{"compound": "W thermal ALD process WCl6/HI/H2 on W(110)", "system": "doses: 10 Pa for 2 s then 100 Pa for 10 s then 100 Pa for 10 s, with 5 s purges", "method": "a mean-field microkinetic model on r²SCAN+rVV10//rev-vdW-DF2 (worse than guessing on published processes)", "remark": "this model missed its lab check; self-limited growth", "net W growth per cycle (300 °C) [atoms/nm²]": 0.23, "net W growth per cycle (400 °C) [atoms/nm²]": 0.70}